Compound  System  Method  Remark  Result
a-SiO$_{2}$ with 4.1 surface OH sites per nm²  etch step (*O)3SiF + MeOH(g) → (*O)2SiF(OCH3) + *OH (MeOH breaking the Si-O back bond), at the Si that starts bonded to F at 1.58, O at 1.60, O at 1.61 and O at 1.63 Å, whose 1.63 Å bond breaks, 1.45 nm² cell  HSE06-D3(BJ)//r2SCAN+rVV10 with a CCSD(T) cluster correction  not checked against measurements; one patch of a glass that a learned potential made; one site of one small amorphous model; the reference surface relaxed to a lower form; the surface is metastable, as it has a lower form  adsorption energy before reaction (negative if bound) -0.61 eV; reaction energy (from the separated reactants to the product) -1.11 eV
β-Si$_{3}$N$_{4}$(0001) with NH$_{2}$ and NH coverages of 6.0 and 6.0 nm⁻²  etch step (*N)2(*NH)SiF + H2S(g) → (*N)2SiF(SH)···*NH2 (H2S adding across the Si-N back bond (to *NH)), 1.50 nm² cell  rev-vdW-DF2//r2SCAN+rVV10  not checked against measurements  adsorption energy before reaction (negative if bound) -0.28 eV; reaction energy (from the separated reactants to the product) 0.96 eV
adsorbate-free Si(001)-(2×1)  reaction PCl3(g) → PCl2* + Cl* (dissociative adsorption; the two halves go to opposite ends of two neighbouring dimers) at whichever two nearby dimer atoms give the lowest path (bare Si and bare Si), 2.36 nm² cell  RPBE//r2SCAN+rVV10  not checked against measurements  adsorption energy before reaction (negative if bound) 0.02 eV; reaction energy (from the separated reactants to the product) -1.80 eV; reaction energy (from the separated reactants to the product, at the best site found) -2.02 eV
Ge(100)(2×1)-Cl, one Cl atop each dimer atom  etch step H(g) → H (on its neighbour Ge), with the surface's Ge-Ge parted (the first reaction of H• near the Ge-Ge back bond of (*Ge)2(*GeCl)GeCl), 1.28 nm² cell  HSE06-D3(BJ)//r2SCAN+rVV10 with a ωB97M-V cluster correction  not checked against measurements  adsorption energy before reaction (negative if bound) -0.01 eV; reaction energy (from the separated reactants to the product) -1.06 eV
clean, fully strained Si$_{0.5}$Ge$_{0.5}$(001)-2×1, lattice-matched in plane to Si (strain −2.0%)  reaction PH3(g) → PH2* + H* (dissociative adsorption) at the two atoms of one dimer (bare Si and bare Si), 2.36 nm² cell  RPBE//r2SCAN+rVV10  not checked against measurements; one random arrangement of the alloy  adsorption energy before reaction (negative if bound) -0.73 eV; reaction energy (from the separated reactants to the product) -1.61 eV
bare a-HfO$_{2}$  ligand transfer O* + Hhfac → O-H* + hfac*, which hands hfac to a top Hf atom (originally bonded to 5 O), 1.19 nm² cell  HSE06-D3(BJ)//r2SCAN+rVV10  not checked against measurements; one patch of a glass that a learned potential made  adsorption energy before reaction (negative if bound) -1.59 eV; reaction energy (from the separated reactants to the product) -3.19 eV